Computed values

DFT-r2SCAN gives a Zn atom (bonded to 4 O; 3.54 Å from the defect) at an O vacancy (charge 0; the missing O was bonded to 1 In and 3 Zn; nearest metals Zn at 1.6 Å, In at 1.6 Å, Zn at 2.3 Å, Zn at 3.0 Å and Zn at 3.1 Å) in amorphous InGaZnO4 of low density (4.75 g/cm³) (remark: not checked against measurements; a learned potential made the glass; includes a lasting rearrangement of the glass; with the core hole its sign may differ) an initial-state Zn 1s binding-energy shift (relative to its element's mean in the defect-free film) of -0.26 eV and an initial-state Zn 1s binding-energy shift (relative to the same atom without the defect) of -0.07 eV.